Compound; Space group; Case; Method; Remark; Result; measured
bismuth bromide (BiBr3); -; titanium substituting for bismuth in a sheet, 12.5% Ti-doped; DFT-PBE; -; electron affinity (EA) 4.9 eV; -
Sb2Se2Te; -; neutral selenium on the tellurium site in a sheet, 35-site supercell; DFT-PBE; doubtful; valence band maximum below the vacuum level 4.9 eV; -
La2PI2; #164; atomically thin sheet, 3L; PBE+D3(BJ); -; vacuum work function 4.3 eV; -
GaIn2P3; #44; (1 0 0) facet, film thickness 6.1 Å; DFT-PBEsol; -; valence band maximum below the vacuum level 5.2 eV; -
Ge3Si3N8; #6; oxygen substituting for nitrogen (site 4 of 8), 6.25% O-doped; DFT-PBEsol; -; "net spin magnetisation per cell 0.999 μ_B; highest spin magnetic moment among all atomic sites 0.304 μ_B"; -
InBeN; Cmce; -; DFT-PBEsol; -; "a-axis length 10.69 Å; unit-cell parameter b 5.871 Å; lattice parameter c 5.028 Å; crystal density 5.801 g/cm3; ⟨dNN⟩ 1.879 Å; min. internuclear distance 1.623 Å"; -
dititanium nitride (Ti2N); #141; -; RPBE; -; theoretical VBM–CBM gap 0.0 eV; -
W4SSe7; #156; neutral selenium vacancy defect (site 2 of 7), supercell size: 36 atoms, reference: pure elements; vdW-DF-C09; doubtful: it includes the strain energy of another functional's geometry; defect formation enthalpy ΔHf 3.0 eV; -
NiPtCo; #156; (11-20) facet, film thickness 3.9 Å; DFT-PBEsol; -; "density of states within about 0.2 eV of the Fermi energy 1.409 states/eV per atom; spin polarization ratio near the Fermi energy -69.30 %; highest spin magnetic moment among all atomic sites 2.004 μ_B"; -
monoclinic zirconia; #14; (0 1 0) facet, film thickness 5.2 Å; DFT-PBE; -; valence band maximum below the vacuum level 3.9 eV; -
Cu3Au-type ZnPt3; -; (1 1 1) facet, film thickness 8.9 Å; DFT-PBEsol; -; vacuum work function 5.3 eV; -
CsCl-type FeCo; -; -; DFT-PBEsol; -; magnetic moment 2.2 Bohr magnetons per atom; saturation moment per atom 2.35 μB (CuZn type, 0 K, ordered state)
GaAlCdTe4; #82; -; PBEsol0; -; theoretical VBM–CBM gap 2.5 eV; -
TiAg4S4; #121; (1 0 0) facet, film thickness 11.8 Å; DFT-PBEsol; -; electron affinity (EA) 4.8 eV; -
YLaSi; #139; -; DFT-PBEsol; -; incompressibility 59 GPa; -
Fe4InAgO8; #119; neutral interstitial oxygen, supercell size: 28 atoms, reference: pure elements; WC; doubtful: it includes the strain energy of another functional's geometry; defect formation enthalpy ΔHf -0.2 eV; -